Q: What does rev-vdW-DF2 give for Ir(hfac)(CO)2(ads) → Ir(hfac)(CO)(ads) + CO(ads) on Ir(211) bearing 2.2 Si atoms per square nanometre (1.82 nm² cell, hfac: hexafluoroacetylacetonate)?
A: The transition-state Ir–C bond length for the bond being broken is 2.26 Å, the rigid-slab imaginary frequency at the first-order saddle point, given as a positive number is 54 cm⁻¹, the net QTAIM charge on the adsorbate in the transition state is -1.76 e and the ZPE correction to Ea,fwd is -0.06 eV.